We ran r²SCAN+rVV10 on C<sub>13</sub>H<sub>16</sub>AgClN<sub>2</sub> (P-1, No. 2) and found that its electrons per atom (filled shells, H 1s) is 0.6, its band centre from the valence band top (filled shells, H 1s) is -5.55 eV, its electrons per atom (filled shells, Cl 3p) is 5.7 and its band centre from the valence band top (filled shells, Cl 3p) is -1.98 eV.